Calculated properties

Q: What does r2SCAN give for a (0 3 1)-oriented LuHf2Pt3Sn2Bi surface (Imm2, no. 44) (remark: may be polar)?
A: The specific surface energy is 1.6 J m⁻².